Calculated properties

compound; space group; case; method; remark; result
TiMo6S14Cl12; #166; -; r2SCAN+D4; -; "density 3.10 g/cm³; energy above competing phases 7 meV/atom"
Zr32BC24N7; P4/mmm; (001) surface; PET-MAD, on structures that it relaxed and DFT didn't; on the Zr4BN3 side of (001), next to B and Zr; "barrier to splitting gaseous N2 by a learned potential, which relaxed the structures 0.32 eV; barrier to splitting adsorbed N2 by a learned potential, which relaxed the structures 0.43 eV; energy of N2's fragments side by side by a learned potential, which relaxed the structures -2.61 eV"
La6Sc4Al5BO24; #120; -; DFT-HSE06; -; volume 12.5 Å³ per atom
RbScW2O8; #13; -; r2SCAN+rVV10; -; volume 13.6 Å³ per atom